DFT results

| formula | symmetry | system | theory | result |
|---|---|---|---|---|
| NaMgHgSb | F4̄3m | - | GGA-PBEsol | calculated energy gap 0.29 eV |
| Cu₂InAlSe₄ | I4̄ | +0.75% biaxial strain in the (001) plane | GGA-PBEsol | V/N 22.7 A^3/atom |